Calculated properties

* tetragonal BaRhAgAs₂ (I4̄m2, No. 119), (100) surface, 8.9 Å film: DFT (PBE) DOS near EF (about ±0.2 eV) 0.489 states/eV per atom